DFT results

Formula & Case & Theory & Remark & Quadrupole coupling C_Q of ¹⁷O [MHz] \\
\hline
amorphous InGaZnO4 of low density (4.75 g/cm³) & O atom (bonded to 2 Ga and 1 Zn; 3.13 Å from the defect) at an O vacancy (charge +2; the missing O was bonded to 2 In and 1 Ga; nearest metals Ga at 1.7 Å, In at 2.5 Å, In at 2.7 Å, Zn at 3.1 Å and In at 3.4 Å) & HSE06 on r²SCAN geometries & such values missed their lab check; a learned potential made the glass; the sign means little, as η is near 1 & 5.65 \\